| Formula | System | Theory | Remark | Formation energy relative to Ir(s), CH4(g) and H2(g) [eV] |
|---|---|---|---|---|
| Ir(cyclo[C(CH2)CHCHCHCH])(cod) adsorbed on Ir(100) | cod: 1,5-cyclooctadiene | rev-vdW-DF2 | this method missed its lab check; an adsorbate's ring lies on the surface, and has nearly left its metal | 10.19 |